{"compound": "tetragonal (P42/nmc) ZrO2 with Ca on 3.12% of the cation sites and Ta on 6.25% of the cation sites", "system": "stress-free, one quasi-random Zr29Ta2CaO64 cell", "method": "r2SCAN+rVV10", "volume per cation site [Å³]": 33.59}
{"compound": "reaction Mo(N(CH3)2)4* + H* → Mo(N(CH3)2)3* + HN(CH3)2* on Mo(110)", "method": "harmonic transition-state theory on r2SCAN+rVV10//rev-vdW-DF2", "remark": "the same calculation in rev-vdW-DF2 missed its lab check on barriers", "log10 of the forward rate constant in s⁻¹ (200 °C, per site at unit coverages)": -2.4, "log10 of the forward rate constant in s⁻¹ (300 °C, per site at unit coverages)": 0.3, "log10 of the forward rate constant in s⁻¹ (400 °C, per site at unit coverages)": 2.2, "log10 of the backward rate constant in s⁻¹ (300 °C, per site at unit coverages)": -6.4}
{"compound": "otherwise H-terminated Si(001)-(2×1) with a top layer of Ge", "system": "reaction GeH2* → Ge* + H2(g) (elimination from an adsorbed fragment; the group's H leaves with one of its own H atoms) bridging the two atoms of one dimer (Ge and Ge), 2.36 nm² surface cell", "method": "rev-vdW-DF2//r2SCAN+rVV10", "remark": "not checked against measurements", "reaction energy (to the separated products) [eV]": 0.38}
{"compound": "CH₃ adsorbed on the Al-terminated RuAl(100) surface pre-covered by 16.7 O nm⁻²", "system": "surface cell area 1.07 nm²", "method": "RPBE//rev-vdW-DF2", "remark": "the same calculation in rev-vdW-DF2 missed its lab check on clean surfaces; the surface itself rearranges; the layer rearranges into a lower form than its reference; an adsorbed state may be short-lived; the layer has a lower arrangement that the search missed", "adsorption energy (negative if bound) [eV]": 0.15, "change in adsorption energy from the clean surface (positive if weaker) [eV]": 2.19}
{"compound": "gaseous MoO2Me", "system": "name: methyldioxomolybdenum", "method": "CCSD(T)//ωB97X-D3(BJ)", "remark": "not checked against measurements; a ground state's spin is unsure", "adiabatic electron affinity [eV]": 1.88, "anion vertical detachment energy [eV]": 2.36}
{"compound": "LiNbO3-type LiTaO₃", "system": "lanthanum substituting for tantalum, chemical potentials referenced to the elemental phases", "method": "rev-vdW-DF2 with HSE06 band edges", "remark": "not converged with the cell's size; not checked against measurements", "formation energy with Fermi level in mid gap [eV]": 2.77, "most stable charge with Fermi level in mid gap [e]": -2}
{"compound": "β-Ga2O3", "space_group": "C2/m", "system": "interstitial N, charge 0, spin 1/2, about C1 symmetry, nucleus: Ga with 3 O at 1.82 to 1.84 Å and 1 N at 1.89 Å, 1.89 Å from the atom with the most spin", "method": "DD-PBE0 on HSE06 geometries", "quadrupole coupling eQVzz/h of ⁶⁹Ga [MHz]": -21.3, "net spin on the atom (in its Voronoi cell) [electrons]": 0.006}
{"compound": "unsupported 2-cation-layer Hf₀.₅Zr₀.₅O₂ (001) slab cleaved from the monoclinic P21/c phase", "system": "Hf and Zr ordered on alternating planes, unpassivated", "method": "r2SCAN+rVV10", "remark": "not checked against measurements; it may have no barrier to the lower form; only metastable", "mean cation Bader charge in cation layer 1 (counted from the face with the higher vacuum level) [e]": 2.59, "mean cation Bader charge in cation layer 2 (counted from the face with the higher vacuum level) [e]": 2.57}
{"compound": "wurtzite CoO(0001) with 5.7 bridging OH per nm² (a model of native cobalt oxide)", "system": "tetrakis(dimethylamido)hafnium adsorbed on a full inhibitor layer of butanethiol (bound by BuSH + OH* → C4H9S* + H2O; 5.7 per nm²), cell footprint 1.40 nm², gas pressure set to 10 Pa", "method": "transition-state theory on r2SCAN+rVV10", "remark": "not checked against measurements; with estimated vibrations", "log10 of the equilibrium fractional coverage by the intact molecule, ignoring reactions (250 °C)": -10.7}
{"compound": "hydroxylated monoclinic HfO₂(1̄11) (2.3 terminal OH and 2.3 bridging OH per nm²) with adsorbed SiH₂", "system": "0.76 intact molecules per nm²", "method": "RPBE-D3//r2SCAN+rVV10", "remark": "not checked against measurements", "adsorption energy (negative if bound) [eV]": -2.23}
{"compound": "elementary step Al(acac)(N(CH₃)₂)2* → Al(acac)(N(CH₃)₂)* + N(CH₃)₂* over IrAl(110) with mixed Al/Ir termination", "system": "acac: acetylacetonate", "method": "r2SCAN+rVV10//rev-vdW-DF2", "remark": "this method puts whole depositions too far uphill", "reaction energy (each species adsorbed separately) [eV]": -0.23}
{"compound": "Cu₂O(100) with 5.6×10¹⁴ cm⁻² bridging OH (copper native oxide model)", "system": "bis(ethylcyclopentadienyl)ruthenium adsorbed on a full inhibitor layer of bis(dimethylamino)dimethylsilane (bound by SiMe2(NMe2)2 + H* → SiC4H12N* + C2H7N; 1.4 per nm²), cell footprint 1.43 nm², gas pressure set to 10 Pa", "method": "transition-state theory on r2SCAN+rVV10", "remark": "not checked against measurements; with estimated vibrations", "log10 of the equilibrium fractional coverage by the intact molecule, ignoring reactions (250 °C)": -6.9}
{"compound": "wurtzite-phase Al₀.₆₇Sc₀.₃₃N(0001) layer between two aluminum (111) contacts held at the same potential", "system": "8 cation planes thick, ordered alloy with zigzag chains of the rarer cation, fcc Al strained to fit the film, abrupt single-domain model, with 1/3 N removed and 1/3 O added for each outermost cation at its top interface, polarized away from the top interface", "method": "LDA on r2SCAN+rVV10 geometries", "remark": "not checked against measurements; an electrode reconstructed in the reference capacitor", "shift of the top interface's electron barrier from the stoichiometric interface's [eV]": -0.13}
{"compound": "gas-phase dissociation LaCl3(NHMe2)⁻ → LaCl2(NHMe2)⁻ + Cl", "method": "ωB97M-V//ωB97X-D3(BJ)", "remark": "not checked against measurements", "dissociation energy at 0 K [eV]": 5.58}
{"compound": "3C-SiC (F-43m) with Ge on 1.56% of the C sites (7.6×10²⁰ cm⁻³)", "system": "periodic array of neutral dopants, at the undoped r2SCAN lattice, no spin-orbit coupling", "method": "HSE06 on r2SCAN geometries", "remark": "not checked against measurements", "number of free carriers per dopant in the host's bands": 0.00, "computed band gap of the undoped host [eV]": 2.223, "computed gap between the doped cell's filled and empty bands (at the sampled k-points) [eV]": 1.605}
{"compound": "the gas-phase dissociation WOF4(OMe2) → WOF4 + Me2O", "method": "ωB97M-V//ωB97X-D3(BJ)", "remark": "not checked against measurements", "bond dissociation energy at 0 K [eV]": 0.93}
{"compound": "the reaction C2H2* → CHC* + H* on Al-terminated θ-CuAl2(001) precovered with 13.7 O per nm²", "system": "1.46 nm² cell", "method": "harmonic transition-state theory on RPBE//rev-vdW-DF2", "remark": "the surface itself rearranges; the layer rearranges into a lower form than its reference; an adsorbed state may be short-lived; the layer has a lower arrangement that the search missed; counts from the reactant's rearranged layer; may include a further rebuilding of the surface", "log10 of the forward rate constant in s⁻¹ (200 °C)": -9.1, "log10 of the forward rate constant in s⁻¹ (300 °C)": -5.2, "log10 of the forward rate constant in s⁻¹ (400 °C)": -2.4}
{"compound": "amorphous InGaZnO4 with 6.9 OH per nm²", "system": "C atom (in C5H8InO3; bonded to H and 2 C) of the adsorbed product of the step O-In(acac)2* + H2O → O-In(OH)(acac)* + Hacac (earlier: In(acac)3 binds at O-H and loses acac as Hacac), coverage 0.86 per nm²", "method": "HSE06 ΔSCF on r2SCAN+rVV10 geometries", "remark": "not checked against measurements; one small patch, and a learned potential made the glass; the surface is metastable, as it has a lower form; the product may have lower forms", "core-level C 1s binding-energy shift (relative to C bonded to H and 2 C in gaseous In(acac)3) [eV]": -0.50}
{"compound": "Si₃₂P₄O₇₄ model of phosphosilicate glass with one phosphorus atom per eight silicon atoms", "system": "one N2 molecule, closest guest–host pair N···O at 2.60 Å, in one cell's bottleneck, bounded by a ring of 9 Si plus 9 O and centred 1.45 Å from the nearest atom of the glass without the guest", "method": "r2SCAN on r2SCAN+rVV10 geometries", "remark": "not checked against measurements; the glass is a bond-switching model", "barrier to permeation (highest point of the easiest path through the glass, relative to the free gas) [eV]": 1.24, "barrier to diffusion (highest point of the easiest path through the glass, relative to the lowest site) [eV]": 1.33}
{"compound": "quartz (SiO₂)", "space_group": "P3₂21", "system": "iridium substituting for silicon, charge 0, spin 3/2, about C1 symmetry, nucleus: O with 2 Si at 1.61 Å, 3.57 Å from the atom with the most spin", "method": "r2SCAN on HSE06 geometries", "remark": "in a test radical the isotropic part was over 25% off the all-electron value", "isotropic ¹⁷O hyperfine coupling a [MHz]": -2.13, "axial ¹⁷O hyperfine coupling b (A∥ = a + 2b) [MHz]": -0.44}
{"compound": "the gas-phase dissociation AsH2I → AsH2 + I", "method": "r2SCAN-D4//ωB97X-D3(BJ)", "remark": "not checked against measurements", "bond dissociation energy at 0 K [eV]": 2.04}
{"compound": "bare CoSi2(111), ending in a Si-Co-Si trilayer", "system": "reaction MoO2Cl2 → MoOCl2* + O*, 1.10 nm² cell", "method": "optB88-vdW//r2SCAN+rVV10", "remark": "r2SCAN+rVV10 missed its lab check on barriers; a higher saddle may lie on the way; other bonds change too; the adsorbed molecule has a nearly broken bond", "activation barrier (from the adsorbed state) [eV]": 0.75}
{"compound": "bare (110) face of tungsten", "system": "trimethylamine adsorbed, cell footprint 1.13 nm², gas pressure set to 10 Pa", "method": "transition-state theory on rev-vdW-DF2//r2SCAN+rVV10", "remark": "this method missed its lab check on desorption", "log10 of the equilibrium fractional coverage by the intact molecule, ignoring reactions (250 °C)": -1.7}
{"compound": "Si(100)-(2×1):H with H–Si–Si–H dimers", "system": "C atom (in CH3; bonded to 3 H, and to Si of the surface) of reacted GaMe3 (split into C2H6Ga (on Si) and CH3 (on Si)), adsorbed at an areal density of 0.85/nm²", "method": "r2SCAN ΔSCF on r2SCAN+rVV10 geometries", "remark": "not checked against measurements; other products may be lower", "core-level C 1s binding-energy shift (relative to C bonded to 3 H and Ga in gaseous GaMe3) [eV]": -0.49, "initial-state part of the C 1s shift (relative to C bonded to 3 H and Ga in gaseous GaMe3) [eV]": 1.34, "final-state (screening) part of the C 1s shift (relative to C bonded to 3 H and Ga in gaseous GaMe3) [eV]": -1.83}